Simulation summary

Task: estimate the r2SCAN+D3(BJ) result for FrLuS2 in P6_3/mmc.
Answer: formation enthalpy -2.13 eV/atom

Task: estimate the DFT-r2SCAN result for CuCNSe in P6_3mc.
Answer: formation enthalpy 0.21 eV/atom

Q: What does PET-MAD-S 1.6 (machine-learned potential) give for K2PdF3Cl in Amm2?
A: The formation enthalpy is -2.21 eV/atom.

Task: estimate the DFT (LDA) result for Mo3CP2 in R32.
Answer: formation enthalpy -0.42 eV/atom

Task: estimate the DFT-r2SCAN result for Ti3Mo2Ni in P4/mmm.
Answer: formation enthalpy -0.18 eV/atom

Q: What does r2SCAN+D4 give for ordered In0.5Ga0.5P0.25As0.75 in R3m?
A: The formation enthalpy is -0.37 eV/atom.

Q: What does optB88-vdW give for In4AlN4Sb in R3m?
A: The formation enthalpy is -0.05 eV/atom.

Task: estimate the DFT-PBEsol result for LaBN2 in R-3m.
Answer: formation enthalpy -1.33 eV/atom

Q: What does BEEF-vdW give for NbWHfC3 in P3m1?
A: The formation enthalpy is 0.02 eV/atom.

Task: estimate the PET-OMat-S (machine-learned potential) result for TiCuZnAl in Pmmm.
Answer: formation enthalpy -0.25 eV/atom

Q: What does MACE-MPA-0 (machine-learned potential) give for NbVW in P4/nmm?
A: The formation enthalpy is -0.03 eV/atom.

Task: estimate the DFT-r2SCAN result for Al2S2Te in I4_1md.
Answer: formation enthalpy -1.04 eV/atom